Calculated properties

Formula, System, Theory, Remark, Result
aluminum replacing germanium or silicon at the interface of NiSi0.5Ge0.5(10-1) on Si0.5Ge0.5(111), 1.88×10¹⁴/cm², HSE06 hybrid DFT, a nearly equal site gives another shift; an idealized interface; the same calculation in r2SCAN failed its lab check, energy for Si-site substitution in the Si0.5Ge0.5 interior with respect to the main interfacial site 1.38 eV; energy on the Si site in the third Si0.5Ge0.5 atomic layer relative to the main interface site 1.19 eV; energy with respect to the main interfacial site when replacing silicon in the first atomic layer of NiSi0.5Ge0.5 -0.01 eV; energy change on moving the impurity from the main interface site to the Ge site in the second atomic layer of NiSi0.5Ge0.5 0.00 eV; energy for Ge-site substitution in the NiSi0.5Ge0.5 interior with respect to the main interfacial site 0.07 eV
In in place of Si at the interface of NiSi(100) on Si(111), 1.3×10¹⁴ per cm², r2SCAN meta-GGA, the contact is strongly strained; an idealized interface; this method failed its lab check, energy on the Si site in the third NiSi atomic layer relative to the main interface site 0.14 eV; energy for Si-site substitution in the NiSi interior with respect to the main interfacial site 0.80 eV
substitutional Ga on the Ge site at the NiGe(101)/Ge(111) interface, 1.79×10¹⁴/cm², r2SCAN meta-GGA, an idealized interface; this method failed its lab check, "energy with respect to the main interfacial site when replacing Ge in the germanium interior 0.67 eV; substitutional dopant energy in the sixth germanium atomic layer from the interface, referenced to the primary interface site 0.62 eV; E(Ge site, 3rd atomic layer of Ge) − E(main interface site) 0.53 eV; energy on the substitutional site in the first atomic layer of Ge relative to the main interface site 0.35 eV; energy with respect to the main interfacial site when replacing germanium in the first atomic layer of NiGe 0.00 eV; energy change on moving the impurity from the main interface site to the Ge site in the second atomic layer of NiGe 0.15 eV"
Si-on-Si0.75Ge0.25(001) heterojunction with S incorporated on an interfacial Ge or Si lattice site, 1.66×10¹⁴/cm², r2SCAN meta-GGA, the alloy is an ordered stand-in, "energy for Si-site substitution in the Si0.75Ge0.25 interior with respect to the main interfacial site 0.09 eV; energy for Ge-site substitution in the Si0.75Ge0.25 interior with respect to the main interfacial site -0.01 eV; E(Ge site, 6th atomic layer of Si0.75Ge0.25) − E(main interface site) -0.01 eV; energy on the Ge site in the third Si0.75Ge0.25 atomic layer relative to the main interface site 0.00 eV; energy change on moving the impurity from the main interface site to the Ge site in the second atomic layer of Si0.75Ge0.25 0.00 eV; energy with respect to the main interfacial site when replacing silicon in the first atomic layer of Si0.75Ge0.25 0.05 eV"
"interfacial boron impurity on silicon lattice sites, NiSi2(001) on Si(001)", 1.69×10¹⁴/cm², HSE06 hybrid DFT, a nearly equal site gives another shift; an idealized interface; the same calculation in r2SCAN failed its lab check, "energy with respect to the main interfacial site when replacing Si in the silicon interior 0.82 eV; E(Si site, 3rd atomic layer of Si) − E(main interface site) 0.09 eV; energy difference ΔE (substitutional site in the 2nd Si atomic plane minus main interfacial site) 0.00 eV; energy for Si-site substitution in the NiSi2 interior with respect to the main interfacial site 1.04 eV"
Ag(110)/GaAs(110) interface with S on the As site, 2.2×10¹⁴/cm², HSE06 hybrid DFT, a lone dopant may differ; an idealized interface; the same calculation in r2SCAN failed its lab check on Si and Ge, energy for As-site substitution in the GaAs interior with respect to the main interfacial site 1.23 eV; energy change on moving the impurity from the main interface site to the As site in the second atomic layer of GaAs 0.16 eV; energy with respect to the main interfacial site when replacing arsenic in the first atomic layer of GaAs 0.00 eV
substitutional N on the Si site at the TiSi(111)/Si(001) interface, 1.12×10¹⁴/cm², r2SCAN meta-GGA, another sort of site lies lower; an idealized interface; this method failed its lab check, "energy with respect to the main interfacial site when replacing Si in the silicon interior 2.32 eV; energy of an interstitial in bulk Si relative to the main interface site 2.25 eV; energy at the substitutional site in the seventh Si atomic layer relative to the main interface site 2.20 eV; E(Si site, 3rd atomic layer of Si) − E(main interface site) 1.43 eV; energy on the substitutional site in the first atomic layer of Si relative to the main interface site 0.00 eV; energy at an interstitial site in the interface with respect to the main interfacial site -0.19 eV"
substitutional Se on the Si site at the TiSi(010)/Si(110) interface, 1.59×10¹⁴/cm², r2SCAN meta-GGA, the contact is strongly strained; an idealized interface; this method failed its lab check, "energy with respect to the main interfacial site when replacing Si in the silicon interior 2.30 eV; substitutional impurity energy in the fifth atomic plane of silicon, referenced to the principal interfacial site 2.25 eV; E(Si site, 3rd atomic layer of Si) − E(main interface site) 1.74 eV; energy on the substitutional site in the first atomic layer of Si relative to the main interface site 0.00 eV; energy for Si-site substitution in the TiSi interior with respect to the main interfacial site 1.64 eV"
sulfur replacing germanium or silicon at the interface of C49-TiSi2(010) on Si0.5Ge0.5(001), 1.62×10¹⁴/cm², HSE06 hybrid DFT, a nearly equal site gives another shift; a lone dopant may differ; an idealized interface; the same calculation in r2SCAN failed its lab check, "energy for Ge-site substitution in the Si0.5Ge0.5 interior with respect to the main interfacial site 3.23 eV; energy on the Si site in the third Si0.5Ge0.5 atomic layer relative to the main interface site 1.91 eV; dopant energy at an Si lattice site in layer 1 of C49-TiSi2, with the main interface site as zero 0.00 eV; E_bulk − E_interface for a substitutional dopant on the Si site of C49-TiSi2, with E_interface taken at the main interface site 2.61 eV"
iron sitting on gallium or indium sites where the In0.5Ga0.5As layer meets the underlying InP(001), 1.43×10¹⁴/cm², r2SCAN meta-GGA, -, energy for Ga-site substitution in the In0.5Ga0.5As interior with respect to the main interfacial site 0.05 eV
Sn in place of Ga at the interface of Pt(001) on GaAs(001), 1.56×10¹⁴ per cm², HSE06 hybrid DFT, a lone dopant may differ; an idealized interface; the same calculation in r2SCAN failed its lab check on Si and Ge, energy for Ga-site substitution in the GaAs interior with respect to the main interfacial site 1.50 eV; energy on the Ga site in the third GaAs atomic layer relative to the main interface site 0.43 eV; energy with respect to the main interfacial site when replacing gallium in the first atomic layer of GaAs 0.00 eV
Se in place of As or P at the interface of In0.5Al0.5As on InP(001), 1.43×10¹⁴ per cm², r2SCAN meta-GGA, -, "energy for P-site substitution in the InP interior with respect to the main interfacial site 0.00 eV; E(P site, 6th atomic layer of InP) − E(main interface site) 0.00 eV; energy on the P site in the fourth atomic layer of InP relative to the main interface site 0.00 eV; energy change on moving the impurity from the main interface site to the P site in the second atomic layer of InP 0.00 eV; energy with respect to the main interfacial site when replacing arsenic in the first atomic layer of In0.5Al0.5As 0.05 eV; energy for As-site substitution in the In0.5Al0.5As interior with respect to the main interfacial site 0.11 eV"
Mo in place of Co at the interface of CoSi2(110) on Si(110), 1.59×10¹⁴ per cm², r2SCAN meta-GGA, another sort of site lies lower; the contact is strongly strained; an idealized interface; this method failed its lab check, energy of an interstitial in bulk Si relative to the main interface site 1.68 eV; energy with respect to the main interfacial site when replacing cobalt in the first atomic layer of CoSi2 0.00 eV; energy at an interstitial site in the interface with respect to the main interfacial site -0.78 eV; energy change on moving the impurity from the main interface site to the Co site in the second atomic layer of CoSi2 0.32 eV; energy for Co-site substitution in the CoSi2 interior with respect to the main interfacial site 0.26 eV; E_rel of an interstitial in the CoSi2 interior vs. the main interface site -0.47 eV
"Fe interstitial at the Si(001)/SiO2 interface, dimer-containing model", 1.69×10¹⁴/cm², r2SCAN meta-GGA, energies inside the insulator are largely the cost of charging the slab; an idealized interface; this method failed its lab check, energy of an interstitial in bulk Si relative to the main interface site -0.09 eV; energy at an interstitial site in the interface with respect to the main interfacial site 0.00 eV; energy for O-site substitution in the SiO2 interior with respect to the main interfacial site 1.97 eV; E_rel of an interstitial in the SiO2 interior vs. the main interface site 2.85 eV
gallium substituted for germanium or silicon at the interface of Si0.75Ge0.25 grown on Si(001), 1.69×10¹⁴/cm², r2SCAN meta-GGA, the alloy is an ordered stand-in, energy change on moving the impurity from the main interface site to the Ge site in the second atomic layer of Si0.75Ge0.25 0.04 eV; energy change on moving the impurity from the main interface site to the Si site in the second atomic layer of Si0.75Ge0.25 0.00 eV; energy for Si-site substitution in the Si0.75Ge0.25 interior with respect to the main interfacial site -0.04 eV
substitutional Bi on the Si site at the type-B CoSi2/Si(111) interface, 1.95×10¹⁴/cm², r2SCAN meta-GGA, the contact is strongly strained; an idealized interface; this method failed its lab check, "energy with respect to the main interfacial site when replacing Si in the silicon interior 0.94 eV; substitutional dopant energy in the sixth silicon atomic layer from the interface, referenced to the primary interface site 0.86 eV; E(Si site, 3rd atomic layer of Si) − E(main interface site) 0.71 eV; energy difference ΔE (substitutional site in the 2nd Si atomic plane minus main interfacial site) 0.00 eV; energy on the substitutional site in the first atomic layer of Si relative to the main interface site 0.32 eV; energy for Si-site substitution in the CoSi2 interior with respect to the main interfacial site 2.13 eV"
Bi in place of Ge or Si at the interface of C49-TiSi2(010) on Si0.5Ge0.5(001), 1.62×10¹⁴ per cm², r2SCAN meta-GGA, a lone dopant may differ; an idealized interface; this method failed its lab check, "energy for Si-site substitution in the Si0.5Ge0.5 interior with respect to the main interfacial site 1.55 eV; energy for Ge-site substitution in the Si0.5Ge0.5 interior with respect to the main interfacial site 1.51 eV; E(Si site, 6th atomic layer of Si0.5Ge0.5) − E(main interface site) 1.39 eV; energy on the Si site in the third Si0.5Ge0.5 atomic layer relative to the main interface site 0.94 eV; energy with respect to the main interfacial site when replacing silicon in the first atomic layer of Si0.5Ge0.5 0.37 eV; dopant energy at an Si lattice site in layer 1 of C49-TiSi2, with the main interface site as zero 0.00 eV"
C substituting for Si at the C49-TiSi2(021)/Si(110) interface, 1.19×10¹⁴/cm², r2SCAN meta-GGA, the contact is strongly strained; an idealized interface; this method failed its lab check, "E_bulk − E_interface for a substitutional dopant on the Si site of C49-TiSi2, with E_interface taken at the main interface site 1.51 eV"
bismuth substituted for arsenic at the interface of In0.5Al0.5As grown on In0.5Ga0.5As(001), 1.44×10¹⁴/cm², HSE06 hybrid DFT, -, energy for As-site substitution in the In0.5Ga0.5As interior with respect to the main interfacial site 0.00 eV; energy on the As site in the third In0.5Ga0.5As atomic layer relative to the main interface site 0.00 eV; energy with respect to the main interfacial site when replacing arsenic in the first atomic layer of In0.5Ga0.5As 0.08 eV; energy for As-site substitution in the In0.5Al0.5As interior with respect to the main interfacial site 0.16 eV
indium substituted for germanium or silicon at the interface of Si0.5Ge0.5 grown on Si(111), 1.95×10¹⁴/cm², r2SCAN meta-GGA, the alloy is an ordered stand-in, energy change on moving the impurity from the main interface site to the Ge site in the second atomic layer of Si0.5Ge0.5 0.02 eV; energy change on moving the impurity from the main interface site to the Si site in the second atomic layer of Si0.5Ge0.5 0.00 eV; energy for Ge-site substitution in the Si0.5Ge0.5 interior with respect to the main interfacial site -0.01 eV; energy for Si-site substitution in the Si0.5Ge0.5 interior with respect to the main interfacial site -0.04 eV
B substituting for Si at the SiO2/4H-SiC(0001) interface, 1.74×10¹⁴/cm², r2SCAN meta-GGA, energies inside the insulator are largely the cost of charging the slab; an idealized interface; this method failed its lab check, "substitutional site energy on the Si site in the interior of 4H-SiC, relative to the main interface site 0.24 eV; relative energy of the substitutional impurity on the Si site in the 5th atomic layer of 4H-SiC (main interface site = 0) 0.27 eV; E_rel (X_Si, layer 3 of 4H-SiC) vs. main interface site 0.16 eV; energy of the impurity substituting for Si in the first atomic layer of 4H-SiC, relative to the main interface site 0.00 eV; energy for Si-site substitution in the SiO2 interior with respect to the main interfacial site 1.86 eV"
manganese sitting on gallium or indium sites where the In0.5Ga0.5P layer meets the underlying GaAs(001), 1.56×10¹⁴/cm², r2SCAN meta-GGA, -, energy for Ga-site substitution in the GaAs interior with respect to the main interfacial site 0.20 eV; energy change on moving the impurity from the main interface site to the gallium site in the eighth atomic layer of GaAs 0.20 eV; energy on the Ga site in the fourth atomic layer of GaAs relative to the main interface site 0.19 eV; energy change on moving the impurity from the main interface site to the Ga site in the second atomic layer of GaAs 0.15 eV; energy with respect to the main interfacial site when replacing indium in the first atomic layer of In0.5Ga0.5P 0.17 eV; energy with respect to the main interfacial site when replacing gallium in the first atomic layer of In0.5Ga0.5P 0.00 eV
substitutional C on the Si site at the Ti5Si3(0001)/Si(111) interface, 1.95×10¹⁴/cm², r2SCAN meta-GGA, another sort of site lies lower; the contact is strongly strained; a lone dopant may differ; an idealized interface; this method failed its lab check, E_rel of an interstitial in the Ti5Si3 interior vs. the main interface site -1.08 eV; energy for Si-site substitution in the Ti5Si3 interior with respect to the main interfacial site 3.45 eV
B in place of Si at the interface of TiC(111) on 4H-SiC(000-1), 3.05×10¹⁴ per cm², HSE06 hybrid DFT, a lone dopant may differ; an idealized interface; the same calculation in r2SCAN failed its lab check on Si and Ge, "substitutional site energy on the Si site in the interior of 4H-SiC, relative to the main interface site 1.92 eV; energy difference with respect to the main interface site for an impurity on an Si lattice site in the fourth atomic plane of the 4H polytype of SiC 0.62 eV; substitutional impurity energy on the Si site in the second atomic layer of 4H-SiC, relative to the main interface site 0.00 eV"